Computed values

At the DFT (r2SCAN) level, CaBi<sub>2</sub>ZrO<sub>6</sub> in R3 shows a stiffness coefficient c<sub>11</sub> of 133 GPa, a stiffness coefficient c<sub>12</sub> of 88.2 GPa, a stiffness coefficient c<sub>13</sub> of 27.9 GPa, a stiffness coefficient c<sub>33</sub> of 87.6 GPa, a stiffness coefficient c<sub>44</sub> of 27.3 GPa and a stiffness coefficient c<sub>14</sub> of 14.0 GPa.

At the r²SCAN+rVV10 and r²SCAN level, AsP<sub>5</sub> in Cm shows a stiffness coefficient c<sub>46</sub> of 4.7 GPa.

According to DFT (r2SCAN), ZnBeSe<sub>2</sub> in Pna2<sub>1</sub> has a stiffness coefficient c<sub>11</sub> of 128 GPa, a stiffness coefficient c<sub>12</sub> of 49.1 GPa, a stiffness coefficient c<sub>13</sub> of 33.7 GPa, a stiffness coefficient c<sub>22</sub> of 131 GPa, a stiffness coefficient c<sub>23</sub> of 35.2 GPa and a stiffness coefficient c<sub>33</sub> of 153 GPa.

According to r²SCAN+rVV10 and r²SCAN, Sr3SnSe4 in Pmm2 has a stiffness coefficient c<sub>11</sub> of 84.1 GPa, a stiffness coefficient c<sub>12</sub> of 14.2 GPa, a stiffness coefficient c<sub>13</sub> of 38.9 GPa, a stiffness coefficient c<sub>22</sub> of 112 GPa, a stiffness coefficient c<sub>23</sub> of 12.9 GPa and a stiffness coefficient c<sub>33</sub> of 76.0 GPa.

At the DFT (r2SCAN) level, Li2CdGeO4 in Pmn21 shows a stiffness coefficient c<sub>11</sub> of 183 GPa, a stiffness coefficient c<sub>12</sub> of 73.4 GPa, a stiffness coefficient c<sub>13</sub> of 73.2 GPa, a stiffness coefficient c<sub>22</sub> of 102 GPa, a stiffness coefficient c<sub>23</sub> of 40.6 GPa and a stiffness coefficient c<sub>33</sub> of 139 GPa.

At the r²SCAN+rVV10 and r²SCAN level, Cu<sub>2</sub>Al<sub>2</sub>Te<sub>3</sub>S in C2 shows a stiffness coefficient c<sub>46</sub> of 0.1 GPa.

According to DFT (r2SCAN), LiAlSe2 in Pna21 has a stiffness coefficient c<sub>44</sub> of 20.6 GPa, a stiffness coefficient c<sub>55</sub> of 15.7 GPa and a stiffness coefficient c<sub>66</sub> of 22.6 GPa.

According to DFT (r2SCAN), Ba<sub>2</sub>Si<sub>5</sub>N<sub>8</sub> in Pmn2<sub>1</sub> has a stiffness coefficient c<sub>44</sub> of 113 GPa, a stiffness coefficient c<sub>55</sub> of 105 GPa and a stiffness coefficient c<sub>66</sub> of 91.5 GPa.

At the DFT (r2SCAN) level, BeS in P63mc shows a stiffness coefficient c<sub>11</sub> of 197 GPa, a stiffness coefficient c<sub>12</sub> of 56.3 GPa, a stiffness coefficient c<sub>13</sub> of 38.9 GPa, a stiffness coefficient c<sub>33</sub> of 216 GPa and a stiffness coefficient c<sub>44</sub> of 62.0 GPa.

According to DFT (r2SCAN), SiBPN<sub>4</sub> in R3 has a stiffness coefficient c<sub>15</sub> of 2.2 GPa.

At the DFT (r2SCAN) level, GaAlN<sub>2</sub> in P3m1 shows a stiffness coefficient c<sub>11</sub> of 385 GPa, a stiffness coefficient c<sub>12</sub> of 136 GPa, a stiffness coefficient c<sub>13</sub> of 98.9 GPa, a stiffness coefficient c<sub>33</sub> of 405 GPa, a stiffness coefficient c<sub>44</sub> of 106 GPa and a stiffness coefficient c<sub>14</sub> of -2.0 GPa.

According to r²SCAN+rVV10 and r²SCAN, MgHg2Te3 in Cc has a stiffness coefficient c<sub>11</sub> of 62.2 GPa, a stiffness coefficient c<sub>12</sub> of 32.4 GPa, a stiffness coefficient c<sub>13</sub> of 28.9 GPa, a stiffness coefficient c<sub>22</sub> of 62.6 GPa, a stiffness coefficient c<sub>23</sub> of 29.0 GPa and a stiffness coefficient c<sub>33</sub> of 67.4 GPa.

According to r²SCAN+rVV10 and r²SCAN, SeS in P212121 has a stiffness coefficient c<sub>11</sub> of 28.9 GPa, a stiffness coefficient c<sub>12</sub> of 8.2 GPa, a stiffness coefficient c<sub>13</sub> of 6.1 GPa, a stiffness coefficient c<sub>22</sub> of 21.5 GPa, a stiffness coefficient c<sub>23</sub> of 10.1 GPa and a stiffness coefficient c<sub>33</sub> of 17.3 GPa.

At the DFT (r2SCAN) level, sodium monophosphide in P2<sub>1</sub>2<sub>1</sub>2<sub>1</sub> shows a stiffness coefficient c<sub>11</sub> of 59.7 GPa, a stiffness coefficient c<sub>12</sub> of 20.6 GPa, a stiffness coefficient c<sub>13</sub> of 19.9 GPa, a stiffness coefficient c<sub>22</sub> of 48.9 GPa, a stiffness coefficient c<sub>23</sub> of 15.7 GPa and a stiffness coefficient c<sub>33</sub> of 51.0 GPa.

At the r²SCAN+rVV10 and r²SCAN level, MgHgCd<sub>2</sub>S<sub>4</sub> in I-42m shows a stiffness coefficient c<sub>11</sub> of 73.4 GPa, a stiffness coefficient c<sub>12</sub> of 56.2 GPa, a stiffness coefficient c<sub>13</sub> of 56.5 GPa, a stiffness coefficient c<sub>33</sub> of 74.7 GPa, a stiffness coefficient c<sub>44</sub> of 24.9 GPa and a stiffness coefficient c<sub>66</sub> of 24.8 GPa.

According to DFT (r2SCAN), BiCd2O2(AsO4) in Cmc21 has a stiffness coefficient c<sub>44</sub> of 29.4 GPa, a stiffness coefficient c<sub>55</sub> of 30.7 GPa and a stiffness coefficient c<sub>66</sub> of 9.9 GPa.

At the DFT (r2SCAN) level, CaYAl<sub>3</sub>O<sub>7</sub> in P2<sub>1</sub> shows a stiffness coefficient c<sub>11</sub> of 222 GPa, a stiffness coefficient c<sub>12</sub> of 67.5 GPa, a stiffness coefficient c<sub>13</sub> of 71.0 GPa, a stiffness coefficient c<sub>22</sub> of 208 GPa, a stiffness coefficient c<sub>23</sub> of 94.4 GPa and a stiffness coefficient c<sub>33</sub> of 211 GPa.

At the r²SCAN+U and PBEsol+U level, hexagonal thulium orthoferrite in P6<sub>3</sub>cm shows a stiffness coefficient c<sub>11</sub> of 259 GPa, a stiffness coefficient c<sub>12</sub> of 126 GPa, a stiffness coefficient c<sub>13</sub> of 138 GPa, a stiffness coefficient c<sub>33</sub> of 320 GPa and a stiffness coefficient c<sub>44</sub> of 101 GPa.

According to r²SCAN+rVV10 and r²SCAN, Ag<sub>3</sub>Ga<sub>3</sub>SiSe<sub>8</sub> in P-4 has a stiffness coefficient c<sub>16</sub> of 0.4 GPa.

According to r²SCAN+U and HSE06, HfV<sub>2</sub>O<sub>6</sub> in Cm has a stiffness coefficient c<sub>46</sub> of 5.7 GPa.

According to DFT (r2SCAN), Cu<sub>2</sub>ZnIn<sub>2</sub>S<sub>5</sub> in Cm has a stiffness coefficient c<sub>44</sub> of 37.4 GPa, a stiffness coefficient c<sub>55</sub> of 35.9 GPa, a stiffness coefficient c<sub>66</sub> of 17.8 GPa, a stiffness coefficient c<sub>15</sub> of -3.3 GPa, a stiffness coefficient c<sub>25</sub> of -6.4 GPa and a stiffness coefficient c<sub>35</sub> of 11.3 GPa.

According to r²SCAN+rVV10 and r²SCAN, Ba<sub>2</sub>ScInS<sub>5</sub> in Cmc2<sub>1</sub> has a stiffness coefficient c<sub>11</sub> of 103 GPa, a stiffness coefficient c<sub>12</sub> of 27.2 GPa, a stiffness coefficient c<sub>13</sub> of 36.5 GPa, a stiffness coefficient c<sub>22</sub> of 65.1 GPa, a stiffness coefficient c<sub>23</sub> of 33.5 GPa and a stiffness coefficient c<sub>33</sub> of 76.6 GPa.

At the r²SCAN+rVV10 and r²SCAN level, Sr<sub>2</sub>ZnAsP in Cmc2<sub>1</sub> shows a stiffness coefficient c<sub>11</sub> of 114 GPa, a stiffness coefficient c<sub>12</sub> of 38.3 GPa, a stiffness coefficient c<sub>13</sub> of 29.7 GPa, a stiffness coefficient c<sub>22</sub> of 55.0 GPa, a stiffness coefficient c<sub>23</sub> of 40.8 GPa and a stiffness coefficient c<sub>33</sub> of 63.3 GPa.

According to r²SCAN+U and HSE06, BaMnSnF<sub>6</sub> in P3 has a stiffness coefficient c<sub>15</sub> of 4.1 GPa.